When Br at the Σ5 (210)/[001] symmetric tilt GB in body-centred cubic Mo (Γ = 1/0.89 atoms/nm²) is calculated with r²SCAN (remark: not checked against measurements), the E_seg^FS (substitutional site in bulk Mo → most stable site on either fracture surface, negative = bound) is -6.91 eV.
We ran r²SCAN on Mn at the Mo(110)/TiN(111) coincidence interface with N-terminated TiN (one solute per 0.98 nm² of interface, lattice-matched at 14:13 surface cells with a 0.8° twist, mismatch strain of 0.2% and -2.7% taken up by TiN) (remark: not checked against measurements; an idealized interface, with no sites tried inside the TiN; the fracture surfaces are metastable) and found that its ΔE_seg^s, bulk Mo substitutional site → Mo fracture surface (negative if segregation is favored) is -0.96 eV.
We ran r²SCAN on lanthanum at the coincidence-lattice interface of molybdenum (110) with the aluminum-terminated (0001) face of α-phase Al2O3 (one solute per 0.77 nm² of interface, lattice-matched at 11:4 surface cells with a 7.1° twist, mismatch strain of 2.4% and -3.9% taken up by Al2O3) (remark: not checked against measurements; an idealized interface, with no sites tried inside the Al2O3; the cell's two interfaces act on each other across the thin layer; a lower, rearranged form isn't counted) and found that its ΔE_seg^s, bulk Mo substitutional site → Mo fracture surface (negative if segregation is favored) is -5.60 eV.